DFT results

With LDA, we obtain for monoclinic NiV2 [C2/m] a theoretical band gap of 0.0 eV.
With HSE06, we obtain for orthorhombic AuCaP [Cmcm] a theoretical band gap of 0.0 eV.
With HSE06+D3, we obtain for rhombohedral gallium telluride [R-3m] (with the lattice vectors of GaSe) a theoretical band gap of 0.6 eV. In the lab, unstrained GaTe (layered, C2/m) shows a band gap of 1.8 eV (0 K).
With DD-RSH-CAM, we obtain for cubic SnMg6O8 [Fm-3m] a theoretical band gap of 7.5 eV.
Calculations on TaVN2 [Pmn21] with HSE12s+SOC yield a theoretical band gap of 0.0 eV.
Calculations on cubic NbScSr2O6 [Fm-3m] with PBEsol yield a theoretical band gap of 2.8 eV.
Calculations on tetragonal Au3AgCa8 [P422] with rev-vdW-DF2 yield a theoretical band gap of 0.0 eV.
With WC, we obtain for rhombohedral Mo2TaTiO6 [R3] (with the lattice vectors of TiVMo2O6) a theoretical band gap of 0.0 eV.
With r2SCAN-L, we obtain for monoclinic ordered Zr0.5Ti0.5NbN [Pm] a theoretical band gap of 0.0 eV.
Calculations on tetragonal beryllium hydride [I-42d] with RS-DDH yield a theoretical band gap of 6.9 eV.
Calculations on tetragonal Ga2Co2LaB [P4/mmm] ([100]–[001] shear strain: +2.25%) with HSE06 yield a theoretical band gap of 0.0 eV.
Calculations on W2TiMoTe8 [P3m1] with LDA yield a theoretical band gap of 0.0 eV.